{"compound": "slab model of the orthorhombic Pca21 HfO2 (100) surface (free-standing, 6 cation layers)", "system": "polar axis along c, 1×2 cell, no passivation, 1 Hf replaced by Nb and 1 O replaced by N per 51 Å² cell, dopants in the first cation layer", "method": "r²SCAN+rVV10", "remark": "not checked against measurements; the doped film is only metastable", "solution energy (taking up monoclinic NbON and giving off monoclinic HfO2) [eV per Nb]": -0.337, "change on doping in the vacuum-level step (face near the dopants minus far face) [eV]": -0.29}
{"compound": "free-standing ZrO2 slab (parent phase: tetragonal P42/nmc, orientation: (101), cation layers: 6)", "system": "bare, 1 Nb_Zr + 1 N_O per 45 Å² cell in the first subsurface cation layer, hkl on a = 3.6, b = 3.6, c = 5.2 Å", "method": "r²SCAN on r²SCAN+rVV10 geometries", "remark": "not checked against measurements", "solution energy (taking up monoclinic NbON and giving off monoclinic ZrO2) [eV per Nb]": 0.421, "change on doping in the vacuum-level step (face near the dopants minus far face) [eV]": -0.01}